HSEsol predicts that Ag32HfZr7Se32 (space group I-42m) has a magnetic moment of 0.00 μB/atom.
BEEF-vdW, on RPBE's structures gives the (010) surface plane of In3Pd12Ta (space group Cmmm, #65) (slab: large) an adsorption energy of O by BEEF-vdW of 0.93 eV.
DFT (r2SCAN) gives the (211) surface plane of In2Zr6N (space group Fm-3m, #225) a surface energy of 1.72 J/m2.
r2SCAN+rVV10 gives the (001) surface of beta-Sr2SiO4 (space group P21/c) (atoms: as cut) a semilocal ionisation energy of 4.10 eV and a semilocal electron affinity of -1.33 eV.
DFT (r2SCAN) predicts that Zr2FeSi2 (space group C2/m) has a density of 6.00 g/cm³, an energy above competing phases of 12 meV/atom, a cohesive energy of 5.88 eV/atom and a states at Fermi level of 0.45 per eV per atom.
r2SCAN+rVV10 gives Zr5Ge3 (space group P63/mcm, #193) a volume of 19.7 Å³/atom.
DFT (r2SCAN) gives FePt15Sc16O56 (space group R-3m) a magnetic moment of 0.02 μB/atom.
DFT (r2SCAN) gives the (112) surface plane of Nb2Ta5 (space group I4/mmm, #139) a surface energy of 2.66 J/m2.